Computed values

orthorhombic NiSeO$_{4}$ (Cmcm) by r²SCAN+U -> compression modulus 83 GPa
hexagonal SrCuAs (P6$_{3}$/mmc) by r2SCAN -> compression modulus 64 GPa
monoclinic K$_{2}$Sc$_{2}$TeS$_{6}$ (C2/m) by r²SCAN+rVV10 -> compression modulus 42 GPa
Ni3Si (Pm-3m) by r2SCAN -> compression modulus 241 GPa
tetragonal ZrCu$_{2}$Ge$_{2}$ (I4/mmm) by r2SCAN -> compression modulus 134 GPa
tetragonal Sc$_{2}$CoCu (P4/mmm) by r2SCAN -> compression modulus 97 GPa
Ti3Zn2Al2 (Cmmm) by r2SCAN -> compression modulus 118 GPa
Pr2Pd2In (P4/mbm) by r2SCAN -> compression modulus 81 GPa